First-principles data

We ran PET-OMAD-S (machine-learned potential) on rhombohedral Ga<sub>2</sub>Al<sub>3</sub>As<sub>4</sub>Sb [R3m] and found that its energy of formation is -0.30 eV per atom. When orthorhombic VW [Cmmm] is calculated with PBEsol, the energy of formation is -0.07 eV per atom. We ran PBE on monoclinic TaNb<sub>3</sub>C<sub>2</sub>N<sub>2</sub> [Pm] (remark: doubtful: it includes the strain energy of another functional's geometry) and found that its energy of formation is -0.72 eV per atom. When trigonal Ga<sub>2</sub>AlN<sub>3</sub> [P3m1] is calculated with SevenNet-0+D3(BJ) (machine-learned potential), the energy of formation is -0.92 eV per atom. When tetragonal CaH<sub>2</sub>GeO<sub>4</sub> [I-42d] is calculated with MACE-MPA-0 (machine-learned potential), the energy of formation is -1.99 eV per atom. When monoclinic HfSnS<sub>2</sub>Te<sub>2</sub> [Pm] is calculated with PBE+D3(BJ), the energy of formation is -0.74 eV per atom. When orthorhombic TaNbN<sub>2</sub> [Imm2] is calculated with PBE, the energy of formation is -1.14 eV per atom. When B2 CoGa [Pm-3m] is calculated with PBE, the energy of formation is -0.25 eV per atom. In the lab, CoGa (Pm-3m) shows a formation enthalpy of -71 kJ/mol (B2). When SrLaSn8 [Amm2] is calculated with r2SCAN (remark: doubtful: it includes the strain energy of another functional's geometry), the energy of formation is -0.35 eV per atom. We ran LDA on GaAlAsBi [R3m] (remark: doubtful: it includes the strain energy of another functional's geometry) and found that its energy of formation is -0.06 eV per atom. We ran PET-OMat-S (machine-learned potential) on a free-standing 2D crystal of rhombohedral WSSe [R3m] (1-layer) (remark: doubtful: it includes the strain energy of another functional's geometry) and found that its energy of formation is -0.68 eV per atom. When tetragonal LiI<sub>3</sub>O<sub>8</sub> [P-4] is calculated with PBE, the energy of formation is -0.56 eV per atom.